Calculated properties

formula & symmetry & system & method & remark & result \\
\hline
tungsten film growth reaction W(C₆H₆)₂(g) + 6 O₂(g) → W(s) + 12 CO(g) + 6 H₂(g) & - & - & CCSD(T) with measured sublimation enthalpies & - & ΔH_298K for the reaction -17.99 eV \\
adlayer of CH₂CHCH₂ on the Al termination of NiAl(100) & - & 1.0 nm² cell & rev-vdW-DF2 & - & φ (coverage 1.0 nm⁻²) 4.30 eV; layer-averaged Bader charge of the adsorbates at a surface density of 1.0 nm⁻² -1.95 e; φ (coverage 2.0 nm⁻²) 4.38 eV; layer-averaged Bader charge of the adsorbates at a surface density of 2.0 nm⁻² -1.93 e; φ (coverage 3.0 nm⁻²) 4.43 eV; layer-averaged Bader charge of the adsorbates at a surface density of 3.0 nm⁻² -1.91 e \\
bixbyite In₂O₃ & Ia3̄, No. 206 & lanthanum-for-indium substitution (LaIn), C2-symmetric In site, charge +2, no free-carrier scattering & PBEsol (partly with r2SCAN force constants) + T-matrix and Boltzmann transport & the same calculation in r2SCAN missed its lab check on dopants that give free carriers; the defect's scattering is probably a little low; rough, as it's largely extrapolated to long waves; rough, as an atom is too loosely held to be harmonic & lattice thermal conductivity κL (300 K, 1e21 defects/cm³) 3.47 W m-1 K-1 \\
bond-breaking step MoO₂Cl₂* → MoOCl₂* + O* on boron-precovered molybdenum (321), 16.2 B nm⁻² & - & 1.11 nm² cell & optB88-vdW//rev-vdW-DF2 & the same calculation in rev-vdW-DF2 missed its lab check on clean surfaces' barriers; it may split as it lands; the search may have missed a lower arrangement of the layer & activation barrier relative to the adsorbed reactant 1.14 eV \\
N substituting for O near the a-Al₂O₃/a-InGaZnO₄ interface & - & 2.6 Å into the amorphous Al2O3 from interface 2, at a site bonded to 2 Al & HSE06 & one site in one model; shallow levels aren't counted; includes a wider rearrangement of the stack; a more oxidized form may be more stable; a charge that is stable in HSE06 wasn't tried in r2SCAN; its depth differs with its charge & q(EF = E_VBM), a-InGaZnO₄ 5 e; equilibrium defect charge in the n-type limit, EF = EC of amorphous InGaZnO₄ 0.00 e \\
single Zr adatom on the Cu(111) surface & - & - & PBEsol & the same calculation in r2SCAN+rVV10 missed its lab check on metal adatoms; functionals disagree on its spin & Eb of the adatom relative to the free atom (negative = bound) -4.706 eV \\
silanol-terminated SiO₂ (α-cristobalite, (101) face) with 4.9 single ≡Si–OH sites per nm² & - & C atom (in C9H24N3O3Zr; bonded to H, N, C and O) of the adsorbed product of the step O-Zr(NEtMe)3* + O3 → O-Zr(NEtMe)2(NMeCHMe-OOOH)* (earlier: Zr(NEtMe)4 binds at O-H and loses NEtMe as HNEtMe), coverage 0.61 per nm² & HSE06 ΔSCF on r2SCAN+rVV10 geometries & its lab check passed, but had no case like this; the product may have lower forms & binding energy Eb of the carbon 1s level with respect to the vacuum level of the surface without adsorbates (calibrated to one measured line) 292.24 eV \\
zincblende Si₀.₅Ge₀.₅ & F4̄3m, No. 216 & chromium-for-silicon substitution (CrSi), an ordered alloy, charge -1, spin 3/2, about C3v symmetry, nucleus: Ge with 3 Si at 2.36 to 2.37 Å and 1 Cr at 2.45 Å, 2.45 Å from the atom with the most spin & DD-PBE0 on HSE06 geometries & may be spin-contaminated; the isotropic part lacks core polarization & ⁷³Ge isotropic HF parameter a 14.1 MHz; anisotropic ⁷³Ge hyperfine coupling constant b (A∥ = a + 2b) 0.06 MHz \\
AlP (F-43m) with Si on 6.25% of the Al sites (1.5×10²¹ cm⁻³) & - & periodic array of neutral dopants, at the undoped r2SCAN lattice & r2SCAN & the same calculation in HSE06 missed its lab check & relative shift in the optical (conductivity) effective mass caused by the spin–orbit interaction (undoped host, rigid-band model, matched electron concentration) 0.0 % \\
substitutional Ta at a top-layer Al site of the Al/Ru-terminated RuAl(110) surface & - & - & RPBE on rescaled rev-vdW-DF2 geometries & the same calculation in rev-vdW-DF2 missed its lab check on pure metals & substitution energy E_sub (Ta on the Al site, elemental solid reference states) -0.01 eV; energy of the impurity at this site relative to the same kind of site 4.2 Å deep (negative means more stable here) 0.46 eV \\
*CCCHO → *CHCC + *O over Rh(100) & - & - & r2SCAN+rVV10//rev-vdW-DF2 & not checked against measurements & surface reaction energy ΔE, each adsorbate in its own cell 0.46 eV \\
clean Ru(0001) & - & gain peak (mostly the C-O stretch of O bonded to C and Ru) in the infrared difference spectrum (after less before, reacting groups only, field normal to the surface, 20 cm-1 line width) of the step CoCp(CO)2 → Co(C5H5)(CO)* + CO*, 1.0 nm² cell & r2SCAN+rVV10 & such values missed their lab check in r2SCAN+rVV10; the product may have lower forms & harmonic frequency 1483 1/cm \\
a-HfO₂ terminated by OH at an areal density of 6.7 nm⁻² & - & band of the Hf-O stretch of O bonded to two Hf (mixed with the Hf-O stretch of OH bonded to two Hf; one mode per cell) at the reacting site before the step O-H* + O-HfCl3* → (O)2HfCl2* + HCl (earlier: HfCl4 binds at O-H and loses Cl as HCl), 1.2 nm² cell & PBEsol & one small patch, and a learned potential made the glass & mean length of the bonds involved in the stretch 2.011 Å \\
polar Pca2₁ phase of Hf₀.₂₅Zr₀.₇₅O₂ with 3.12 cat.% Ti & - & stress-free, one quasi-random Zr24Hf7TiO64 cell & r2SCAN+rVV10 & - & O effective coordination number 3.4; average bond length of O 2.135 Å \\
clean anatase TiO₂(101) & - & S atom (bonded to 2 H, and to Ti of the surface; donating 2 H bonds to O) of intact adsorbed H2S, coverage 0.86 per nm² & r2SCAN+rVV10 & - & interatomic distance between bonded S and H atoms 1.35 Å; sulfur–titanium bond distance to the surface 2.79 Å; shortest H···O distance as hydrogen-bond donor 2.25 Å; perpendicular height above the outermost heavy atom of the adsorbate-free substrate 1.8 Å \\
4H-SiC & - & beryllium-chlorine pair (BeSi–ClC), 4H polytype, charge 0, spin 1/2, on the hexagonal site of C and the quasi-cubic site of Si, about C1 symmetry, nucleus: Cl with 3 Si at 2.21 to 2.50 Å and 1 Be at 2.23 Å, part of the defect, 2.5 Å from the atom with the most spin & r2SCAN on HSE06 geometries & - & integrated spin magnetization in the atom's Voronoi volume 0.019 electrons \\